First-principles data

PBE run on Ti2Fe3Ge2 (R3m) finished: net magnetic moment = 0.25 μB per atom
r2SCAN+U run on Fe2CuO4 (R3m) finished: net magnetic moment = 0.86 μB per atom [experiment: Fe2CuO4 (spinel): saturation moment per atom = 0.186 μB]
r2SCAN run on CoGdC2 (Amm2) finished: net magnetic moment = 1.75 μB per atom
r2SCAN run on Co4Si3P (R3) finished: net magnetic moment = 0.00 μB per atom
r2SCAN+U run on CoLiSO3F3 (P-1) (remark: the magnetic order is undecided) finished: net magnetic moment = 0.33 μB per atom
r2SCAN run on PtBa5As3 (P63/mcm) finished: net magnetic moment = 0.07 μB per atom
r2SCAN+rVV10 run on Ba3Sn2O9H4 (C2) finished: net magnetic moment = 0.00 μB per atom
PBE run on CsCl-type LuPd (Pm-3m) finished: net magnetic moment = 0.00 μB per atom
PBE run on SnAuLa (F-43m) finished: net magnetic moment = 0.00 μB per atom
r2SCAN run on HfAs2 (Pnma) finished: net magnetic moment = 0.00 μB per atom
r2SCAN+D3 run on SiH3 (P21/c) finished: net magnetic moment = 0.00 μB per atom
r2SCAN+U run on InNiO3 (Cmcm) finished: net magnetic moment = 0.00 μB per atom
PBE run on alpha-VAg3O4 finished: net magnetic moment = 0.00 μB per atom
PBE+U run on NbCrF6 (I4/mmm) finished: net magnetic moment = 0.00 μB per atom
r2SCAN+rVV10 run on Cs2AgSbBr6 double perovskite (Fm-3m) finished: net magnetic moment = 0.00 μB per atom
r2SCAN run on Be4Ni2Co3P (Cmmm) finished: net magnetic moment = 0.00 μB per atom
r2SCAN run on BiZn2BaAs (Pnma) finished: net magnetic moment = 0.00 μB per atom
rev-vdW-DF2 run on La2CI2 (R-3m) finished: net magnetic moment = 0.00 μB per atom
r2SCAN run on InPt4Sc2Lu (R-3m) finished: net magnetic moment = 0.00 μB per atom
r2SCAN run on Ni5Fe4Ge3 (P4/mmm) finished: net magnetic moment = 0.93 μB per atom
r2SCAN run on UAuTlNTe (P4/nmm) (remark: the magnetic order is undecided) finished: net magnetic moment = 0.00 μB per atom
r2SCAN run on ThSiTe (I4/mmm) finished: net magnetic moment = 0.00 μB per atom
r2SCAN run on Na7Gd3O10 (P-3m1) finished: net magnetic moment = 0.00 μB per atom
PBE run on Rb2LuBr4Cl (P4/mmm) finished: net magnetic moment = 0.00 μB per atom